compound  system  theory  remark  core-level Co 2p3/2 binding energy (from the Fermi level, calibrated to one measured line) [eV]
bare Co(0001)  surface Co atom (bonded to H and 9 Co, and to O of the adsorbate; 0.1 Å above the adsorbate-free surface's top heavy atom) beside the adsorbed product of the step H2O → OH* + H* (H2O dissociates at a bond to H), coverage 1.19 per nm²  PBEsol ΔSCF on r2SCAN+rVV10 geometries  its calibration, in a metal, may not carry over; the product may have lower forms; about the mean of a spin-split line  778.17